Simulation summary

[revPBE] CaLaTa2O6 in Fm-3m: density of states within about 0.2 eV of the Fermi level = 0.340 states/eV per atom